Simulation summary

Formula & Theory & Minimum interfacial distance [angstrom] & Interface dipole (ID) [eV] \\
\hline
Fm-3m TiC(100) on P42/mnm MgF2(100) & r2SCAN+rVV10 & 2.10 & -0.899 \\